Calculated properties

Crystal  System  Functional  Remark  Segregation energy from a substitutional site in bulk Cu (negative if bound) (most stable site) [eV]
Se at the Σ5 (210)[001] symmetric tilt grain boundary in fcc Cu  one solute atom per 0.86 nm²  RPBE  the same calculation in r2SCAN missed its lab check  -0.77